Compound	Space group	Case	Method	Remark	Result
amorphous InGaZnO4 with a surface OH density of 6.9 nm⁻²	-	surface Ga atom (bonded to 4 O; 4.7 Å below the adsorbate-free surface's top heavy atom) beside the adsorbed product of the step O-H* + O-AlCl2* → (O)2AlCl* + HCl (earlier: AlCl3 monomer binds at O-H and loses Cl as HCl), coverage 0.86 per nm²	r2SCAN ΔSCF on r2SCAN+rVV10 geometries	its lab check passed, but had no case like this; one small patch, and a learned potential made the glass; the surface is metastable, as it has a lower form; the product may have lower forms	Ga 2p3/2 relative binding energy (substrate line set to zero) -0.21 eV; initial-state Ga 2p3/2 chemical shift referenced to the substrate signal -0.31 eV; relaxation contribution to the Ga 2p3/2 chemical shift with respect to the substrate peak 0.10 eV
amorphous InGaZnO_x (In/Ga/Zn molar ratio 1/4/1)	-	Zn atom (bonded to 5 O; 2.75 Å from the defect) at an O vacancy holding one H (charge -1; as H on metal; the missing O was bonded to 1 In, 2 Ga and 1 Zn; nearest metals Zn at 2.1 Å, In at 2.2 Å, Ga at 2.2 Å, Ga at 2.8 Å and Zn at 3.1 Å)	LAK on r2SCAN geometries	such values missed their lab check; a learned potential made the glass; it may ionize in a larger cell; metals trap two of the electrons, and in HSE06 such forms are almost never as stable as charge +1	⁶⁷Zn quadrupolar coupling constant C_Q -13.9 MHz
zinc-blende GaSb	F-43m	Be on Ga's site, charge -1, Td symmetry	PBEsol at r2SCAN's lattice	-	⟨d(Be–Sb)⟩ (defect Be, 4 neighbors, 64-site cell, 1 k-point) 2.475 Å
bare AlN(10-10)	-	ordered monolayer of the carboxylic acid C7H6O2 (R-COOH → RCOO* + H*, R = phenyl, H* on a surface anion)	optB88-vdW on rev-vdW-DF2 geometries	this kind of calculation missed its lab check	packing density with the lowest energy per molecule among 2.59, 3.24 and 4.32 3.24 molecules/nm²
elementary step SiCl3* → SiCl2* + Cl* on δ-phase Ni2Si(100) in the b < a < c axis setting (Ni termination) with Si pre-adsorbed at 13.4 per nm²	-	1.05 nm² cell	harmonic transition-state theory on rev-vdW-DF2	this method missed its lab check on clean surfaces' barriers; the surface itself rearranges; the barrier may be too high, as the path starts above the reactants' lowest state; the saddle has no imaginary mode on a rigid slab	log10 k_fwd (s⁻¹) at 200 °C 6.3; log10 k_fwd (s⁻¹) at 300 °C 7.3; log10 k_fwd (s⁻¹) at 400 °C 8.1
β-gallia	C2/m	O_{i}-Hf_{Ga} pair, charge 0, spin 1/2, on the Ga site with 6 O at a mean 2.00 Å, about C1 symmetry, nucleus: Hf with 7 O at 2.04 to 2.22 Å, part of the defect, 2.08 Å from the atom with the most spin	HSE06 hybrid DFT	this charge is never the stable one; the isotropic part lacks core polarization	isotropic hyperfine coupling constant of ¹⁷⁷Hf -28.2 MHz; dipolar ¹⁷⁷Hf hyperfine coupling constant T (A∥ = a_iso + 2T) -0.74 MHz
4H-carborundum	P63mc	C_{i}-S_{C} pair, on the quasi-cubic site of C, net spin 1 μB at charge +3 and 0 μB at charge +2, in a metastable form at charge +2	HISS	the pair isn't bound at some charges; this method missed its lab check	(2+/3+) thermodynamic transition level above the valence band edge 1.02 eV; (2+/3+) thermodynamic transition level below the conduction band edge 2.66 eV
aqueous-phase hydrolysis of the Ge-O linkage by water in the Ge(OH)3-OGe(OH)3 cluster representing GeO2	-	6 further explicit waters, in pure water, associative path	PBE0-D3(BJ)/SMD//B3LYP-D4	this method missed its lab check	ΔG(separated reactants → product complex) at 25 °C 0.2 kJ/mol